Crystal, Symmetry, Case, Functional, ¹¹B Fermi contact term A_iso [MHz], b(¹¹B) (A∥ = a + 2b) [MHz], e²qQ/h for ¹¹B [MHz], Voronoi spin population of the atom [electrons]
boron nitride, "F-43m, cubic", "native N interstitial (N_{i}), charge +1, spin 1, about D2d symmetry, nucleus: B with 4 N at 1.55 to 1.56 Å, 6.04 Å from the atom with the most spin, mean of 8 alike", PBEsol on HSE06 geometries, 1.24, 0.08, 0.06, 0.002